At the r²SCAN level, a neutral O vacancy (VO) in PbCd2HfO6 (space group No. 146) shows a ΔM_tot per vacancy of 0.00 Bohr magnetons. At the r²SCAN level, the TaMo7N12 (101) surface (space group No. 8) shows an E_surf of 2.18 J/m^2. At the B3LYP level, Cu16SnSi7O24 (space group No. 6) shows a net magnetization of 0.00 μ_B/atom. According to r2SCAN+rVV10, KLa2Ti6Bi10 (space group No. 69) (remark: the magnetic order is undecided) has a maximum local magnetic moment of 0.07 Bohr magnetons, a μ_0M_s of 0.01 T, a magnitude of the spin polarization at the Fermi level of 6 % and a ferromagnetic stabilization energy relative to the lowest competing magnetic order of 2 meV per magnetic atom. At the r2SCAN+U+rVV10 level, HfTaMoO6 (space group No. 14) shows a maximum local magnetic moment of 1.72 Bohr magnetons, a μ_0M_s of 0.00 T and a ferromagnetic stabilization energy relative to the lowest competing magnetic order of -4 meV per magnetic atom. At the r²SCAN level, the ScIr2Si2 (116) surface (space group No. 139) shows an electron work function of 4.38 eV. According to r²SCAN, Ti9Fe4Ir3Bi2 (space group No. 44) (remark: the magnetic order is undecided) has a maximum local magnetic moment of 2.90 Bohr magnetons, a μ_0M_s of 0.00 T and a magnitude of the spin polarization at the Fermi level of 0.00 %. At the r2SCAN+rVV10 level, the calcium telluride (11-24) surface (space group No. 194) shows an E_vac − E_VBM of 4.71 eV. According to r²SCAN, Ti6RhIn (space group Pm-3) (remark: the magnetic order is undecided) has a maximum local magnetic moment of 0.41 Bohr magnetons, a μ_0M_s of 0.29 T, a magnitude of the spin polarization at the Fermi level of 26 % and a ferromagnetic stabilization energy relative to the lowest competing magnetic order of 1 meV per magnetic atom. At the HSE06 level, Co8Mn7CrS16 (space group No. 3) shows a calculated direct gap E_g^dir of 1.31 eV. At the r2SCAN+U level, Ni(BF4)F (space group No. 82) shows a shear modulus of elasticity of 18 GPa and a Young modulus of 43 GPa. At the r²SCAN level, PaVO5 (space group No. 14) shows a calculated density of 6.32 g/cc, a signed distance to the hull of all other phases (positive above) of -31 meV/atom and a cohesive energy (E_coh) of 6.77 eV per atom. At the r²SCAN level, Lu2ZnSe4 (space group No. 166) shows a volume per atom of 25.8 Å3/atom. At the HSE06 level, Li2SiB3 (space group No. 166) shows a calculated VBM–CBM gap of 1.84 eV. At the r2SCAN+rVV10 level, the (110) surface of CdIn2SnAs4 (space group I-42m) shows an E_surf of 0.69 J/m^2. At the HSE06 level, Mg2SnSe4 (space group No. 65) shows a calculated direct gap E_g^dir of 1.28 eV. At the r²SCAN level, Rb5Nb12O32 (space group No. 10) shows a Wulff-averaged surface energy of 0.37 J/m^2, an area fraction of the dominant facet family in the Wulff shape of 64 %, an equilibrium morphology flatness of 3.36, an elongation of the equilibrium crystal shape of 1.11, a Wulff crystal sphericity of 0.68 and an energy of formation of a 5 nm nanocrystal of -2.757 eV per atom. According to r2SCAN+rVV10, the H-lanthanum borate (110) surface (remark: about 0.6 eV less on a face of like energy) has a semilocal ionization energy of 6.35 eV and a CBM depth below vacuum (semi-local functional) of 1.57 eV. Experimentally, NaNO3 (R-3c) has a formation enthalpy of -467.9 kJ/mol, or -0.9699 eV/atom (298 K). At the r2SCAN+rVV10 level, NaNO3 (space group R-3) shows a formation energy from the elements of -0.97 eV per atom. At the r²SCAN level, Nb2VS4 (space group P21/m) shows a calculated VBM–CBM gap of 0.00 eV. At the r2SCAN+rVV10 level, RbGd2AlTa2O10 (space group P21/c) shows a volume per atom of 13.1 Å3/atom. At the GW (G0W0 from r2SCAN) level, LiMgAlS3 (space group Cc) shows a calculated VBM–CBM gap of 5.87 eV. According to HSE06, CdZn19Sn20N40 (space group No. 1) has a calculated E_gap with SO coupling of 1.38 eV, a calculated density of 6.57 g/cc and a signed distance to the hull of all other phases (positive above) of 40 meV/atom. According to r²SCAN, TiRu2Ga2 (space group No. 139) has a shear modulus of elasticity of 121 GPa and a Young modulus of 303 GPa.